DFT results

| Compound | Space group | Case | Functional | Lowest Γ-point optical phonon frequency from a machine-learned potential (negative if imaginary) [cm⁻¹] | Highest Γ-point phonon frequency without LO-TO splitting (machine-learning potential) [cm⁻¹] | Lowest vibrational wavenumber among modes that double the unit cell (machine-learned force field, negative when imaginary) [cm⁻¹] | Largest imaginary phonon frequency from a machine-learning potential (given as negative, 0 if none) [cm⁻¹] | MLIP maximum phonon frequency [cm⁻¹] | ⟨ω_ph⟩ (ML potential) [cm⁻¹] |
|---|---|---|---|---|---|---|---|---|---|
| H8 Ta3 | Pm-3m | element: H | PET-MAD, harmonic (on a structure that the potential relaxed and DFT didn't) | 137 | 1484 | 74 | 0 | 1513 | 980 |